orthorhombic PbSn2SiO8 (Cmmm, no. 65); PET-MAD-S 1.6+D3(BJ) (machine-learned potential) (remark: without LO-TO splitting); highest Γ-point phonon frequency: 796 cm⁻¹
monoclinic Pb3NbTi2Mg6 (C2/m, no. 12); vdW-DF-C09; density of states within about 0.4 eV of the Fermi energy: 0.709 states/eV per atom
Sn4Se5Te3 (P3m1); r2SCAN+rVV10; lowest Γ-point phonon frequency excluding acoustic modes (imaginary reported as negative): -69.48 cm⁻¹
orthorhombic Mo2HfTaP4 (Amm2, no. 38); PBEsol; lowest Γ-point phonon frequency excluding acoustic modes (imaginary reported as negative): 102.8 cm⁻¹; λ: 0.177; electronic mean free path at room temperature: 11.12 nm
tetragonal InTi2TaB (P4/mmm, no. 123); HSE06; calculated VBM–CBM gap: 0.00 eV
MnGa2S3O (P1); HSE06; calculated VBM–CBM gap: 2.99 eV
NaRb2TlF6 (R-3), -0.75% biaxial strain in the (0001) plane; HSE06; calculated minimum vertical band gap: 5.697 eV
monoclinic ordered MoS1.5Te0.5 (Pm, no. 6); optB88-vdW; conduction-band effective mass: 0.69 m_e